DFT results

| crystal | space group | case | theory | remark | result |
|---|---|---|---|---|---|
| InAs(110) surface without adsorbates | - | reaction Te (adatom) + As (top layer) → Te (top layer) + As (adatom) (an adatom's exchange into the top layer), surface cell area 1.57 nm² | transition-state theory on r2SCAN+rVV10 | not checked against measurements | log10 of the rate constant in s⁻¹ at 400 °C 7.7; log10 of the rate constant in s⁻¹ at 550 °C 8.6; log10 of the rate constant in s⁻¹ at 700 °C 9.2 |
| wurtzite AlN | P63mc | Hf on Al's site next to interstitial H, charge -1, spin 1/2, about C1 symmetry, nucleus: Al with 4 N at 1.87 to 1.90 Å, 5.25 Å from the atom with the most spin | r2SCAN on HSE06 geometries | rough, as it's sensitive to the k-mesh; the isotropic part lacks core polarization | isotropic hyperfine parameter a for ²⁷Al 34.3 MHz; ²⁷Al anisotropic hyperfine constant b (A∥ = a + 2b) 1.24 MHz |
| heavily doped AlAs (F-43m) with 3.12% substitution of Al by Mg ([Mg] = 6.8×10²⁰ cm⁻³) | - | non-SOC calculation, ordered array of neutral impurities, host at its undoped r2SCAN lattice constants | LAK on r2SCAN geometries | not checked against measurements | distance of the Fermi level below the top of the valence band when as many holes are added to the undoped host's rigid bands 0.146 eV; rigid-band density of states at the Fermi level of the undoped host at the same hole concentration 6.9e+21 per eV per cm³ |
| AlSc | Pm-3m, No. 221 | He at a vacancy trap on the Sc sublattice, He adjacent to 8 Al and 6 Sc | r2SCAN | - | Bader charge on He -0.11 e; volume of the He atom's Bader basin 6.4 Å3 |
| polar orthorhombic (Pca21) ZrO2 with La on 3.12% of the cation sites and H on 1.56% of the anion sites | - | σ = 0, single SQS configuration, Zr31LaO63H | r2SCAN | not checked against measurements | K_VRH 199 GPa; Hill-averaged shear modulus 102 GPa |
| α-cristobalite SiO2(101) slab with single (Q3) silanols at a coverage of 4.9 nm⁻² | - | C atom (in C12H29O4Zr; bonded to H, O and 2 C; C-O 1.40 Å, C-C 1.52 Å; one of 3 alike) of reacted Zr(OiPr)4 (turned into C12H29O4Zr (with H from the slab, on O)), adsorbed at an areal density of 0.61/nm² | r2SCAN on r2SCAN+rVV10 geometries | other products may be lower | ground-state Bader charge of C 0.59 e; Bader charge of C with the core hole (hole charge included) -0.50 e; adsorbate Bader electron gain in the core-hole state (overstates charge transfer) 0.10; difference between the highest and lowest initial-state C 1s shifts of like atoms 0.22 eV |
| rock salt Al0.67Sc0.33N with As on 8.33% of the anion sites | - | σ = 0, single SQS configuration, Al32Sc16N44As4 | r2SCAN+rVV10 | this method missed its lab check | total energy difference with respect to the wurtzite phase 242.5 meV per formula unit |
| one Re atom on free-standing monolayer 1H-MoSe2 with two Se vacancies, one in each face and as close as they can be | - | - | r2SCAN+rVV10 | not checked against measurements; leaving the opening costs more | penetration barrier through the sheet from the landing site 1.25 eV; barrier to cross the sheet from its most stable binding site 1.35 eV |
| stibnite Sb2S3 | Pnma | I on S's site, on the 4c site with 3 Sb neighbours at a mean 2.63 Å, with the pure elements as reservoirs | r2SCAN+rVV10 with HSE06 band edges | not checked against measurements | ΔHf (EF = E_VBM + Eg/2) 0.31 eV; stable charge state q at midgap EF 1 e |
| amorphous In-Ga-O with In:Ga = 2:1 | - | O atom (bonded to 2 In and 1 Ga; 2.29 Å from the defect) at interstitial H (charge +1; as a hydroxyl; nearest metals In at 2.4 Å, In at 2.4 Å, In at 2.7 Å, Ga at 2.7 Å and Ga at 2.9 Å) | r2SCAN | not checked against measurements; a learned potential made the glass; without the cell's charged background, about 0.2 eV higher per unit of positive charge; with the core hole its sign may differ | initial-state O 1s binding energy relative to the average for oxygen in the defect-free film -0.44 eV; initial-state O 1s core-level binding energy shift relative to the same atom in the defect-free structure -0.10 eV |
| α-Al2O3 | R-3c | N on O's site next to Si on Al's site, charge +1, spin 1/2, about C1 symmetry, nucleus: O with 4 Al at 1.85 to 2.02 Å, 2.69 Å from the atom with the most spin | r2SCAN on HSE06 geometries | - | oxygen-17 quadrupole coupling constant (QCC) 2.29 MHz; local spin population from Voronoi analysis 0.035 electrons |
| hydroxylated m-HfO2(-111) with 2.3 terminal OH, 2.3 bridging OH and 2.3 H2O per nm² | - | surface O atom (bonded to H and Hf, and to Hf of the adsorbate; donating an H bond to O; 0.3 Å below the adsorbate-free surface's top heavy atom; one of 2 alike) beside reacted Hf(NEtMe)4 (turned into C12H33HfN4 (with H from the slab, on Hf and O)), adsorbed at an areal density of 0.76/nm² | HSE06 ΔSCF on r2SCAN+rVV10 geometries | its lab check passed, but had no case like this; other products may be lower | EB(O 1s) (adsorbate-free surface E_vac = 0, calibrated to one experimental line) 535.73 eV; O 1s binding energy shift relative to the substrate peak 1.01 eV |
| the gas-phase protolysis Rh(C2H4)2Cp + HBr → Rh(C2H4)2Br + CpH | - | - | ωB97X-D3(BJ) | - | activation entropy ΔS‡ at 298 K and 1 bar for the singlet pathway from isolated reactants -151.5 J/(mol K); ZPE contribution to ΔH‡ relative to the separated reactants on the singlet surface 3.2 kJ/mol |
| interstitial Cl near the interface of HfO2/SiO2 on Si(001) (model 2) | - | 1.7 Å into the amorphous SiO2 from interface 4, the lower (001) face of Si against SiO2, bonded to 1 Si at charge +1, bonded to 1 Hf + 1 Si at charge -1 | HISS | one site in one model; shallow levels aren't counted; its rebonding leaves an atom further out short of a bond; its depth differs with its charge | energetically favored charge state with EF at the VBM of silicon 1 e; defect charge state with the Fermi level at the Si conduction band edge -1 e |
| ZnMgO2 | Pmc2_1, No. 26 | Pd_i, ordered alloy, under the most favorable growth conditions for the defect, Δμ_Pd = 0 eV relative to the elemental phase | r2SCAN with HSE06 band edges | a lower state may be missing; an unsure finite-size correction; not checked against measurements | formation energy E_f of the defect with charge +3 for a Fermi level at the top of the valence band 0.13 eV; formation energy E_f of the defect with charge +2 for a Fermi level at the top of the valence band 0.65 eV |
| dissociation of adsorbed SiH2I2 into adsorbed SiHI2 and H on the Br-covered, Si-terminated NbSi2(10-12) surface (6.5 Br nm⁻²) | - | 1.53 nm² surface supercell | RPBE//rev-vdW-DF2 | the surface itself rearranges; the layer rearranges into a higher form than its reference, and a lower one may exist; the barrier may be far too high, as the top wasn't joined to the reactant; no saddle, as the path falls straight to the products; the reactant is unbound in this method, so this means little | barrier along the proposed path, relative to the adsorbed reactant 2.21 eV |
| gas-phase abstraction from RhH(CO)4 by atomic oxygen to form Rh(CO)4 and OH | - | - | ωB97M-V//ωB97X-D3(BJ) | - | transmission coefficient κ (Eckart tunneling, highest TS, 100 °C) 1; transmission coefficient κ (Eckart tunneling, highest TS, 200 °C) 1; transmission coefficient κ (Eckart tunneling, highest TS, 300 °C) 1; transmission coefficient κ (Eckart tunneling, highest TS, 400 °C) 1 |
| amorphous InGaZnO4 surface with 6.9 OH groups per nm² | - | band of the In-O stretch of OH bonded to Ga and In (mixed with the skeletal bend at OH bonded to Ga and In; skeletal bend at Mo bonded to Cl and four O; one mode per cell) at the reacting site before the step O-MoO2Cl* + H2O → O-MoO2(OH)* + HCl (earlier: MoO2Cl2 binds at O-H and loses Cl as HCl), 1.2 nm² supercell | rev-vdW-DF2 | not checked against measurements; one small patch, and a learned potential made the glass; less sure, as it couples to atoms that were held | integrated IR absorption intensity per cell, polarised along the surface normal 7.3 km/mol |
| substitutional Ta on the Al site at the Σ3 (111)[1-10] symmetric tilt grain boundary of CsCl-type NiAl | - | solute concentration at the boundary of 1 atom/0.57 nm² | PBEsol | not checked against measurements; the fracture surfaces are metastable | Rice-Wang change in cleavage work per impurity atom (negative when embrittling), impurity at its minimum-energy site on either cleaved surface 0.10 eV |
| amorphous In-Zn-O with In:Zn = 1:5 | - | Zn atom (neighbours O at 1.91, 1.93 and 2.02 Å; H at 1.71 Å; nearest metal Zn at 2.72 Å; 1.71 Å from the defect) at interstitial H (charge -1; as H on metal; nearest metals Zn at 1.7 Å, In at 1.9 Å, Zn at 2.7 Å, Zn at 2.8 Å and Zn at 3.0 Å) | HSE06 on r2SCAN geometries | such values missed their lab check; a learned potential made the glass; usually not the lowest form at this charge; includes a lasting rearrangement of the glass | C_Q(⁶⁷Zn) -23.5 MHz; quadrupole asymmetry parameter η 0.63 |
| first TS of Si-N bond scission by H3PO4 in aqueous solution (Si(OH)3-NHSiH3 cluster model of silicon nitride) | - | 4 further explicit waters, etchant at 1 mol/L, associative path; at this point: Si-O forms | ωB97M-V/SMD//B3LYP-D4 | - | Si-N WBO (bond to leaving group) 0.51; IAO atomic charge at the Si centre 1.87 e; IAO charge q(N) of the leaving atom -0.95 e; Si-O Wiberg bond order (forming bond) 0.18 |
| gallium nitride (GaN) | P6_3mc, No. 186 | N primary knock-on atom (PKA), WZ, PKA coordinated by 4 Ga, 192 atoms, 0 K, [0.19 0.81 -1 0.17] recoil, 14° to a PKA→bonded neighbor vector, impact parameter b = 0.5 Å for Ga 1.9 Å downrange | r2SCAN molecular dynamics | not checked against measurements; an atom ends near the limit at which its site counts as vacant | TDE for Frenkel pair production (PKA or any other atom) 19.7 eV |
| reactant complex of the gas-phase protolysis MoH2(EtCp)2 + HCOOH → MoH2(EtCp)(HCOO) + EtCpH | - | singlet; EtCpH: 1-ethylcyclopentadiene | r2SCAN-D4//ωB97X-D3(BJ) | not checked against measurements | H(298 K) − ΣH(free reactants, 298 K) -41.5 kJ/mol |
| SiO2 on strained Si0.75Ge0.25(110), lattice-matched in-plane to Si | - | Si dangling bond (backed by three Si, a centre of the Pb family) with added O near the interface, at a depth of 0.8 Å in the Si0.75Ge0.25 from interface 2 | HSE06 | one site in one model; one charge is only metastable; a lower structure may be missing; the passivant also bonds to other atoms; the defect moves or rebonds away from this site; a nearby site is lower; a lower state of another sort isn't counted; this method missed its lab check | 0/-1 trap level above the Si0.75Ge0.25 valence band edge 1.40 eV |
| reactant complex (RC) of the protolysis TiBr4(g) + CH3CH2OH(g) → Ti(CH3CH2O)Br3(g) + HBr(g) | - | 2S+1 = 1 | PBE0-D3(BJ)//ωB97X-D3(BJ) | not checked against measurements | H(298 K) − ΣH(free reactants, 298 K) -47.2 kJ/mol |
| the gas-phase protolysis Pt(MeCp)(CH3)3 + (CH3)2NNH2 → Pt(CH3N(CH3)NH)(MeCp)(CH3)2 + CH4 | - | - | PW6B95-D3(BJ)//ωB97X-D3(BJ) | the same calculation in ωB97M-V missed its lab check on transition metals' reaction enthalpies | enthalpy of reaction at 298 K 1.8 kJ/mol |
| an O vacancy with added NH near the interface of amorphous SiO2 on amorphous InGaZnO4 | - | 0.3 Å into the amorphous SiO2 from interface 1 | HSE06 | one site in one model; a metastable level; the passivant doesn't stay bonded at the defect; includes a wider rearrangement of the stack; an unsure charge correction; this method missed its lab check | ε(+6/+5) − E_VBM, a-InGaZnO4 2.12 eV; ε(+5/+4) − E_VBM, a-InGaZnO4 0.27 eV; ε(+4/+3) − E_VBM, a-InGaZnO4 0.71 eV |
| indium arsenide (InAs) | - | Sn_As, defect charge +1, spin moment 2 μB, phonon-electron scattering not included | r2SCAN + T-matrix and Boltzmann transport | this method missed its lab check on dopants that give free carriers; the defect's scattering is probably a little low; leaves out scattering by the defect's spin or reorientation; rough, as its electronic state depends on the k-points; the host's gap nearly or wholly closes in this functional; sensitive to a small gap between the defect's levels | n_defect for a 10% reduction in κL at 300 K 4.8e+18 per cm³; n_defect for a 50% reduction in κL at 300 K 9.7e+19 per cm³ |
| aqueous cleavage of the Si-Si bond of Si(OH)3-SiH2CH3 (a cluster model of carbon-doped silicon) by F⁻ | - | with 3 extra explicit water molecules and 1 M etchant, via an associative route | r2SCAN-D4/SMD//B3LYP-D4 | this method missed its lab check; the change with temperature is unreliable | log10(k_Eyring/s⁻¹) per bond at 80 °C with 1 mol/L etchant 0.4 |
| heavily doped AlP (F-43m) with 1.56% substitution of P by Ge ([Ge] = 3.8×10²⁰ cm⁻³) | - | periodically repeated neutral impurity with 3m point symmetry, at the pure host's r2SCAN lattice constants, SOC not included | r2SCAN | not checked against measurements; another form is close in energy, and other methods may prefer it; the valence band edge is ill-defined | theoretical mean energy of the in-gap dopant band (majority spin, VBM = 0) 0.15 eV; theoretical bottom of the majority-spin impurity band in the band gap, measured from the valence band maximum 0.09 eV; theoretical height of the majority-spin in-gap dopant band top above the VB edge 0.22 eV; electron occupancy of the in-gap impurity band in the majority-spin channel 100 %; in-gap IB weight on Ge (majority spin, ↑) 22 %; percentage of the dopant-induced majority-spin band in the gap residing on the atoms next to germanium 11 % |
| boron arsenide (BAs) | F-43m, No. 216 | [100] tensile test at a constant confining pressure of 4 GPa, other stresses relaxed, stress and strain measured from the hydrostatically compressed state | PBEsol | - | true axial stress σt under 1% tensile strain 2.61 GPa; true axial stress σt under 2.5% tensile strain 6.51 GPa; true axial stress σt under 5% tensile strain 13.1 GPa; true axial stress σt under 7.5% tensile strain 19.6 GPa; true axial stress σt under 10% tensile strain 25.9 GPa; true axial stress σt under 12.5% tensile strain 31.8 GPa |
| 4H-silicon carbide | - | Ga_Si-Ga_Si pair, 4H polytype, charge -1, spin 1/2, on the hexagonal site of Si and the hexagonal site of Si, about Cs symmetry, nucleus: Ga with 4 C at 1.98 to 2.03 Å, part of the defect, 2.01 Å from the atom with the most spin, mean of 2 alike | HSE06 | the isotropic part lacks core polarization | smallest-magnitude principal value of the ⁶⁹Ga hyperfine tensor -71.5 MHz; ⁶⁹Ga principal hyperfine coupling constant (second largest in magnitude) -145 MHz; largest-magnitude principal value of the ⁶⁹Ga hyperfine tensor -148 MHz |